First-principles data

Within r2SCAN+rVV10, Pbca PdSe2(001) on Fm-3m LiBr(100) is found to have a work of separation W$_{sep}$ of 0.235 J/m2, a shortest interfacial contact distance of 3.15 Å and an interfacial dipole shift of -0.0440 eV.

Within r2SCAN+rVV10, praseodymium oxyselenide (01$\bar{1}$1)/monoclinic bismuth vanadate (11$\bar{1}$) is found to have a work of separation W$_{sep}$ of 0.659 J/m2, a shortest interfacial contact distance of 2.11 Å and an interfacial dipole shift of 0.376 eV.

germanium selenide (100)/aluminum arsenide (110) was studied in r2SCAN+rVV10, where its work of separation W$_{sep}$ equals 0.372 J/m2, its shortest interfacial contact distance equals 2.64 Å and its interfacial dipole shift equals -0.339 eV.

gold(001) in contact with SrO-ended cubic perovskite-type strontium titanate (001) was studied in r2SCAN+rVV10 (remark: this method failed a lab check: a work of adhesion's change between two substrates), where its work of separation W$_{sep}$ equals 0.810 J/m2, its adhesion energy W$_{ad}$ (capped at twice the metal's surface energy) equals 0.811 J/m2 and its contact angle θ equals 115 °.

Within r2SCAN+rVV10, thallium bismuth telluride (10$\bar{1}$4)/barium stannate (100) is found to have a work of separation W$_{sep}$ of 0.691 J/m2, a shortest interfacial contact distance of 2.42 Å and an interfacial dipole shift of 0.0585 eV.

indium(101)/YGa$_{2}$(0001), coincidence cell 4 was studied in r2SCAN+rVV10, where its work of separation W$_{sep}$ equals 2.30 J/m2, its shortest interfacial contact distance equals 3.13 Å and its contact potential equals 0.234 eV.

lanthanum fluoride selenide (10$\bar{1}$0)/copper(I) chloride (110) was studied in r2SCAN+rVV10, where its work of separation W$_{sep}$ equals 0.280 J/m2, its shortest interfacial contact distance equals 2.21 Å and its interfacial dipole shift equals -0.285 eV.

Pmmn Cu3Al(001) on Cmcm HfGe2(010) was studied in r2SCAN+rVV10, where its work of separation W$_{sep}$ equals 2.74 J/m2, its shortest interfacial contact distance equals 2.48 Å and its contact potential equals 0.952 eV.

Fm-3m NdTe(100) on Im-3m Na(100) was studied in r2SCAN+rVV10, where its work of separation W$_{sep}$ equals 0.412 J/m2, its shortest interfacial contact distance equals 3.04 Å and its contact potential equals 0.609 eV.

Within r2SCAN+rVV10, F-43m AlP(111)B on P41212 TeO2(110), fit 2 is found to have a work of separation W$_{sep}$ of 1.70 J/m2, a shortest interfacial contact distance of 1.74 Å and an interfacial dipole shift of 1.15 eV.

Within r2SCAN+rVV10, P21/m MoTe2(001) on F-43m InAs(110) (remark: this method failed a lab check: work of separation) is found to have a work of separation W$_{sep}$ of 0.253 J/m2.

Within r2SCAN+rVV10, Cmme Pb2OClF(111) on Fd-3m Si(110), fit 2 is found to have a work of separation W$_{sep}$ of 1.18 J/m2, a shortest interfacial contact distance of 1.64 Å and an interfacial dipole shift of -0.462 eV.